Computed values

bare W(110), reaction [C5H4N]* + Mo(NtBu)2(NMe2)2 → NMe2* + [C5H4N]Mo(NtBu)2(NMe2)* (Mo(NtBu)2(NMe2)2 = bis(tert-butylimido)bis(dimethylamido)molybdenum) at a full inhibitor layer of pyridine (bound by pyridine → C5H4N* + ½ H2; 4.7 per nm²), 1.48 nm² cell, gas at 10 Pa by transition-state theory on optB88-vdW//r2SCAN+rVV10 (remark: not checked against measurements; from a constrained structure, not a true saddle; with estimated vibrations) → Arrhenius activation energy at 250 °C, relative to the adsorbed state 5.87 eV, log10(k/s⁻¹) from the adsorbed state at 250 °C -47.3, base-10 logarithm of the reactive sticking coefficient, 250 °C -58.8
amorphous SiO2 surface bearing 4.1 OH groups per nm², reaction O-H* + Hf(OiPr)4 → O-Hf(OiPr)3* + iPrOH (Hf(OiPr)4 = tetraisopropoxohafnium) at a full inhibitor layer of (dimethylamino)trimethylsilane (bound by SiMe3(NMe2) + H* → SiC3H9* + C2H7N; 2.8 per nm²), 1.45 nm² cell, gas at 10 Pa by transition-state theory on HSE06-D3(BJ)//r2SCAN+rVV10 (remark: not checked against measurements; one patch of a glass that a learned potential made; the slab has a lower form; with estimated vibrations) → Arrhenius activation energy at 250 °C, relative to the adsorbed state 1.37 eV, log10(k/s⁻¹) from the adsorbed state at 250 °C -3.6, log10(k_−1/s⁻¹) for the reverse step at 250 °C 10.2, base-10 logarithm of the reactive sticking coefficient, 250 °C -15.8
amorphous Si3N4 with surface densities of 4.3 NH2 and 4.3 NH per nm², reaction C3H7Cl2Si* + H2O → C3H8Cl2OSi + H* at a full inhibitor layer of trichloro(propyl)silane (bound by Si(nPr)Cl3 + H* → SiC3H7Cl2* + HCl; 2.6 per nm²), 1.16 nm² cell, gas at 10 Pa by transition-state theory on HSE06-D3(BJ)//r2SCAN+rVV10 (remark: r2SCAN+rVV10 missed its lab check on layers' densities and losses; a higher saddle may lie on the way; its edge-sharing tetrahedra may be unusually reactive; one patch of a glass that a learned potential made; the slab has a lower form) → Arrhenius activation energy at 250 °C, relative to the adsorbed state 1.11 eV, log10(k/s⁻¹) from the adsorbed state at 250 °C 0.5, log10(k_−1/s⁻¹) for the reverse step at 250 °C -1.0, base-10 logarithm of the reactive sticking coefficient, 250 °C -12.7
clean ruthenium (0001) surface, reaction HfCp(NMe2)3 → C11H22HfN3* + H* (by C-H scission; HfCp(NMe2)3 = (cyclopentadienyl)tris(dimethylamido)hafnium) at a full inhibitor layer of butanal (bound by butanal → C4H7O* + ½ H2; 3.8 per nm²), less one molecule per cell,, 1.57 nm² cell, gas at 10 Pa by transition-state theory on rev-vdW-DF2//r2SCAN+rVV10 (remark: not checked against measurements; with estimated vibrations) → Arrhenius activation energy at 250 °C, relative to the adsorbed state 0.27 eV, log10(k/s⁻¹) from the adsorbed state at 250 °C 5.7, log10(k_−1/s⁻¹) for the reverse step at 250 °C 8.6, base-10 logarithm of the reactive sticking coefficient, 250 °C -7.3